At the r2SCAN+rVV10 level, the reaction O-H* + MoO2Cl2 → O-MoO2Cl* + HCl at a full inhibitor layer of (dimethylamino)trimethylsilane (bound by SiMe3(NMe2) + H* → SiC3H9* + C2H7N; 3.1 per nm²), less one molecule per cell, on m-HfO₂(1̄11) with surface hydroxyls present as bridging OH (2.3 nm⁻²) and terminal OH (2.3 nm⁻²) (slab cell with a surface area of 1.31 nm²) (remark: not checked against measurements; the reference layer relaxed to a lower form) shows an energy of the adsorbed products relative to the separated reactants of -1.19 eV and an E(separated products) − E(separated reactants) of -0.93 eV. According to r2SCAN+rVV10, the reaction Ru(acac)3 → C15H20O6Ru* + H* (by C-H scission; Ru(acac)3 = tris(acetylacetonato)ruthenium) at a full inhibitor layer of butanethiol (bound by BuSH → C4H9S* + ½ H2; 5.7 per nm²), less one molecule per cell, on bare ruthenium(0001) (slab cell with a surface area of 1.57 nm²) (remark: not checked against measurements; a product has no bond to the surface, and might desorb) has an energy of the adsorbed products relative to the separated reactants of -0.11 eV. According to HSE06-D3(BJ)//r2SCAN+rVV10 with a ωB97M-V cluster correction, the reaction Si-H* + Mo(PhEt)2 → Si-Mo(PhEt)(PhEt·H)* (Mo(PhEt)2 = bis(ethylbenzene)molybdenum) on α-cristobalite SiO₂(101) with a surface Si-H density of 4.9 nm⁻² (slab cell with a surface area of 1.63 nm²) (remark: not checked against measurements; the path runs on past a lower product) has an energy of the adsorbed products relative to the separated reactants of 0.71 eV. At the rev-vdW-DF2//r2SCAN+rVV10 level, the reaction Hf(MeCp)2Me2 → Hf(MeCp)2Me* + Me* (Hf(MeCp)2Me2 = dimethylbis(methylcyclopentadienyl)hafnium) at a full inhibitor layer of aniline (bound by aniline → C6H6N* + ½ H2; 5.4 per nm²) on bare copper(111) (slab cell with a surface area of 1.48 nm²) (remark: not checked against measurements; a surface atom is drawn up, over an unknown barrier) shows an energy of the adsorbed products relative to the separated reactants of 1.92 eV. According to rev-vdW-DF2//r2SCAN+rVV10, the reaction HfCl4 → HfCl3* + Cl* at a full inhibitor layer of imidazole (bound by imidazole → C3H3N2* + ½ H2; 6.1 per nm²), less one molecule per cell, on bare tungsten(110) (slab cell with a surface area of 1.48 nm²) (remark: not checked against measurements; the inhibitors move aside, over an unknown barrier) has an energy of the adsorbed products relative to the separated reactants of -1.22 eV. According to r2SCAN+rVV10, the reaction InMe3 → InMe2* + Me* (InMe3 = trimethylindium) at a full inhibitor layer of butanethiol (bound by BuSH → C4H9S* + ½ H2; 5.6 per nm²), less one molecule per cell, on bare TiN(100) slab (slab cell with a surface area of 1.78 nm²) (remark: not checked against measurements; other bonds change too; the inhibitors move aside, over an unknown barrier; the reference layer relaxed to a lower form) has an energy of the adsorbed products relative to the separated reactants of -0.06 eV.